Computed values

Compound; Symmetry; Theory; Remark; Energy of mixing from GaBi3 and GaMg3 in the Pm-3m structure [meV/atom]
Ga₂Mg₃Bi₃; Fmmm; DFT (LDA); doubtful: it includes the strain energy of another functional's geometry; -77.27